Formula & Space group & Theory & Lowest zone-center optical phonon frequency (negative if imaginary) [cm⁻¹] \\
\hline
monoclinic Ni$_{4}$Sn$_{3}$Sb & Cm, #8 & SevenNet-0 (machine-learned potential) & 75.14 \\